Calculated properties

Q: What does r2SCAN+rVV10 give for initially bare GaAs(110), after adsorbing 17.7 H per nm² (1.35 nm² cell) (remark: a rebuilt layer, which a real surface needn't reach; from a provisional projection)?
A: The mean ICOHP of the intact back bonds to Ga before the modification (surface As bonded to 1 H of the added atoms) is -5.08 eV and the mean ICOHP of the intact back bonds to Ga after the modification (surface As bonded to 1 H of the added atoms) is -5.00 eV.